r2SCAN on HSE06 geometries gives an Al–N defect pair (Al_{C}–N_{C}) in diamond (carbon) (charge +1, spin 1/2, about Cs symmetry, nucleus: C with 4 C at 1.52 to 1.55 Å, 2.36 Å from the atom with the most spin, mean of 2 alike, the higher in isotropic coupling's size of 2 such) (remark: probably depends on the cell's size) a net spin on the atom (in its Voronoi cell) of 0.021 electrons.
DD-r2SCAN predicts that a C–vacancy defect pair (C_{O}–V_{O}) in baddeleyite-type hafnium oxide (on O bonded to 4 Hf at 2.20 Å on average and O bonded to 3 Hf at 2.08 Å on average, magnetization 1 μB per cell at charge +1 and 0 μB per cell at charge 0) (remark: one charge is never the lowest (negative U); the host also self-traps holes; such values missed their lab check) has an emission width at 0 K (hole capture at charge 0) of 0.48 eV.
optB86b-vdW on r2SCAN geometries gives Rh diffusion by exchange with a vacancy in TiRu [Pm3̄m] (starting from an Rh_Ti–V_Ti pair, whose minimum-energy arrangement puts Rh on the Ru sublattice) (remark: not checked against measurements; the host rearranges differently round the pair and the lone vacancy) a solute-vacancy binding energy (positive if they attract) of -0.14 eV.
HSE06 (relaxed in HSE06) gives V_O in a-In-Zn-O (In:Zn = 1:2) (simulation cell of 156 atoms, sample ID 5, Fermi level at the conduction band bottom, energies vs. ½O₂) (remark: a learned potential made the glass; not checked against measurements) a formation energy at the most stable site (charge +2) of 1.58 eV.
r²SCAN predicts that AlSb (F-43m) at a substitutional Cd doping level of 2.7×10²⁰ cm⁻³ (Al-site dopant fraction x = 1.56%) (neutral dopants in a periodic supercell, undoped r2SCAN+rVV10 lattice parameters) (remark: not checked against measurements) has a change from spin-orbit coupling in the Fermi level's depth in the band (undoped host with as many holes in rigid bands) of 0.101 eV.
r²SCAN gives an O atom (bonded to 4 In; to 3 In without the defect; 3.28 Å from the defect) at an O vacancy (charge 0; the missing O was bonded to 4 In; nearest metals In at 1.8 Å, In at 2.1 Å, In at 2.2 Å, In at 2.8 Å and In at 3.5 Å) in amorphous In-Ga-Zn oxide (In:Ga:Zn = 4:1:1) (remark: not checked against measurements; a learned potential made the glass; includes a lasting rearrangement of the glass; with the core hole its sign may differ) an initial-state O 1s binding-energy shift (relative to its element's mean in the defect-free film) of -0.10 eV and an initial-state O 1s binding-energy shift (relative to the same atom without the defect) of 0.02 eV.
r²SCAN gives an O atom (bonded to 2 Ga and 1 Zn; 2.55 Å from the defect) at an O vacancy with one H 2.5 Å away (charge -1; as H on metal; the missing O was bonded to 1 Ga and 3 Zn; the metals nearest to the vacant site are Ga at 1.6 Å, Zn at 1.6 Å, Zn at 1.7 Å, Zn at 2.5 Å and Ga at 3.2 Å) in a-GaZnO (Ga:Zn = 1:5) (remark: such values missed their lab check; a learned potential made the glass; metals trap two of the electrons, and in HSE06 such forms are almost never as stable as charge +1) a quadrupole coupling C_Q of ¹⁷O of 5.36 MHz and a field-gradient asymmetry η of 0.62.
G0W0@r2SCAN + r2SCAN relaxation energies gives Ba on In's site in InAlP2 [P-4m2] (remark: not converged with the cell's size; not checked against measurements) a transition level above valence band (0/-1) of 0.85 eV.
B3LYP-D4/C-PCM predicts that the first transition state in the aqueous cleavage of the Si-N bond of Si(NH2)2-NH in the ring Si(NH2)2NH(SiH2NH)3 (a cluster model of silicon nitride) by acid hydrolysis with H3O⁺ (3 further explicit waters, etchant at 1 mol/L, associative path; at this point: Si-O forms) has a Si-N distance (bond to the leaving group) of 1.719 Å, a magnitude of the imaginary frequency of 80 cm-1, a Si-O distance (forming bond) of 2.293 Å and an angle between the forming bond and the bond to the leaving group of 85 degrees.
ωB97M-V/SMD//B3LYP-D4 with no outer waters gives the aqueous conversion of [Co(C2H3O2)(OH)(H2O)4]⁺ (octahedral, singlet, ligand bound by 1 carboxyl O) to [Co(C2H3O2)(OH)(H2O)3]⁺ (octahedral, singlet, ligand bound by 2 carboxyl O) (balanced by liquid water; ligand, in any protonation state: acetate) (remark: not checked against measurements) a standard Gibbs energy change at 25 °C of 6.9 kJ/mol.
HSE gives polar orthorhombic (Pca21) ZrO2 with Mg on 3.12% of the cation sites, compensating vacancies on 1.56% of the O sites and uncompensated vacancies on 3.12% of the O sites (stress-free, one quasi-random Zr31MgO61 cell) (remark: not checked against measurements) a calculated band gap (counting any defect levels) of 2.22 eV.
r²SCAN predicts that an O atom (bonded to 3 Ga; 2.63 Å from the defect) at interstitial H (charge -1; as H on metal; nearest metals Ga at 1.5 Å, In at 2.5 Å, Ga at 2.6 Å, Ga at 3.1 Å and In at 3.4 Å) in a-InGaO (In:Ga = 2:1) (remark: such values missed their lab check; a learned potential made the glass; usually not the lowest form at this charge; includes a lasting rearrangement of the glass) has a quadrupole coupling C_Q of ¹⁷O of 5.52 MHz and a field-gradient asymmetry η of 0.67.
PBE0-D3(BJ)//ωB97X-D3(BJ) gives the gas-phase dissociative electron attachment e⁻ + SbMe2Ph → SbMe2⁻ + Ph (remark: not checked against measurements) a thermochemical threshold energy at 0 K of 2.10 eV.
ωB97M-V/SMD//B3LYP-D4 gives the aqueous cleavage of the Si-Ge bond of SiH2F-GeH3 (a cluster model of SiGe) by F⁻ (3 further explicit waters, etchant at 1 mol/L, associative path) (remark: this method missed its lab check; the change with temperature is unreliable; ωB97M-V's barriers for Ge and SiGe are far above those from measured etch rates) a Gibbs energy barrier at 80 °C (largest rise from the reactants or any minimum reached first) of 41.7 kJ/mol and a log10 of the Eyring rate per bond in s⁻¹ (80 °C, 1 mol/L of etchant) of 6.7.
r2SCAN+rVV10 gives the reaction O-Sb(NMe2)2* + H2O + H2O → O-Sb(NMe2)(OH)* + HNMe2 + H2O (co-reactant's ligand exchange; following O-H* + Sb(NMe2)3 → O-Sb(NMe2)2* + HNMe2; the grafted Sb is bonded to one O of the surface) on α-cristobalite SiO2(101) with 4.9 single silanols per nm² (1.63 nm² cell) (remark: not checked against measurements) a co-adsorption energy of both molecules before reaction (negative if bound) of -1.18 eV, a reaction energy (from the separated reactants to the separated products) of -0.18 eV, a reaction energy (from the separated reactants to the separated products, at the best site found) of -0.35 eV, a reaction energy (from the separated reactants to the adsorbed products, before desorption) of -1.16 eV and a desorption energy of both gaseous products of 0.99 eV.
r2SCAN on HSE06 geometries gives a Mg–Mg defect pair (Mg_{Al}–Mg_{Al}) in α-alumina (charge +1, spin 3/2, about C1 symmetry, nucleus: O with 4 Al at 1.87 to 2.14 Å, 2.46 Å from the atom with the most spin) (remark: the ground state is unsure; in a test radical the isotropic part was over 25% off the all-electron value) an isotropic ¹⁷O hyperfine coupling a of -11.5 MHz and an axial ¹⁷O hyperfine coupling b (A∥ = a + 2b) of -10.8 MHz.
HSE gives Cr on Hf's site in HfZrO4 [Pc] (net spin 3 μB at charge -1 and 4 μB at charge -2) (remark: such energies were too low in their lab check) a vertical photoionization energy (electron release from charge -2) of 2.86 eV.
ωB97X-D3(BJ) gives the gas-phase silylation TS for MoO₂I₂ + SiH₂Cl₂ → MoO₂(SiHCl₂)I + HI (singlet PES) a H-I distance (forming bond) of 1.71 Å and a H-I Mayer bond order (forming bond) of 0.64.
r²SCAN predicts that a Mg–Mg defect pair (Mg_{B}–Mg_{B}) in h-boron nitride [P6₃/mmc] (expt. lattice, Q = 0) has a Bader charge of N (one atom 3.6 Å from the defect's centre) of -2.25 e and a Bader charge of B (one atom 3.7 Å from the defect's centre) of 2.18 e.
r²SCAN gives one F atom replacing one O atom in amorphous In-Ga oxide (In:Ga atomic ratio 3:1) (O site, original bond lengths 1.95 Å (Ga) and 2.14, 2.26, 2.45 Å (In), Fermi energy at the CBM, relative to ½F₂ and ½O₂) (remark: a learned potential made the glass; not checked against measurements; one site in one model; includes a lasting rearrangement of the glass) a formation energy (charge +1) of -1.51 eV.
RPBE ΔSCF on r2SCAN+rVV10 geometries gives an S atom (in OS; bonded to O, and to Ti of the surface) of reacted SOCl2 (split into OS (on Ti) and 2 × Cl (on Ti)) on bare TiN(100) surface (surface coverage 0.86 nm⁻²) (remark: its lab check passed, but had no case like this; other products may be lower) a core-level S 2p3/2 binding energy (from the Fermi level, calibrated to one measured line) of 161.91 eV.
HSE06 ΔSCF gives an O atom (bonded to 2 Si at 1.72 to 1.80 Å and 1 Ga at 1.96 Å; 0.8 Å from the defect's centre; 1.4 Å into the amorphous SiO2 from the interface at the N face (000-1) of GaN) at an O vacancy (charge +2; 1.7 Å into the amorphous SiO2 from the interface at the N face (000-1) of GaN) in a stack of SiO₂/GaN stack with interfaces on the polar GaN faces (remark: atoms' shifts narrowly missed their lab check; one small model of the interface; atoms move off their sites) a core-level O 1s binding-energy shift (relative to the mean line inside the amorphous SiO2 without the defect) of 2.43 eV.
rev-vdW-DF2 gives the reaction RhCp(CO)2* + H* → Rh(CO)2* + CpH* on Rh(211) precovered with 11.2 H per nm² (1.78 nm² cell) (remark: this method missed its lab check on clean surfaces' barriers; an adsorbate's ring lies on the surface, and has nearly left its metal; the barrier may be too low, as DFT didn't follow the whole path; DFT didn't follow the whole path) an activation barrier from the separately adsorbed reactants of 0.79 eV.
CCSD(T) with measured sublimation enthalpies gives the reaction Ni(Me-amd)2(g) + BH3(g) → Ni(s) + BH2N(C(CH3)(NCH3))(CH3)(g) + HMe-amd(g) (HMe-amd: N,N'-dimethylacetamidine, Me-amd: N,N'-dimethylacetamidinate) a reaction enthalpy at 298 K of -2.15 eV.